DFT results

| Formula | Symmetry | System | Method | Remark | ³³S quadrupolar coupling constant C_Q [MHz] | ∫(ρ↑ − ρ↓) dV over the atom's Voronoi cell [electrons] |
|---|---|---|---|---|---|---|
| diamond cubic Si | Fd-3m | C on Si's site next to S on Si's site, charge +1, spin 1/2, about C3v symmetry, nucleus: S with 3 Si at 2.30 to 2.31 Å, part of the defect, 3.21 Å from the atom with the most spin | PBEsol on HSE06 geometries | sensitive to the k-mesh | 22.6 | 0.011 |